compound & case & method & remark & Ta 4f7/2 BE (vs. E$_F$, one-point calibration to experiment) [eV] \\
\hline
bare θ-TaN(0001), ending in Ta & surface Ta atom (bonded to H and 3 N, and to Si of the adsorbate; level with the adsorbate-free surface's top heavy atom) beside reacted SiMe3(NMe2) (split into C4H12NSi (on Ta), CH2 (on Ta) and H (on Ta)), coverage 1.12 per nm² & PBEsol ΔSCF on r2SCAN+rVV10 geometries & its lab check passed, but had no case like this; the surface is metastable, as it has a lower form; its calibration, in a metal, may not carry over; other products may be lower & 22.54 \\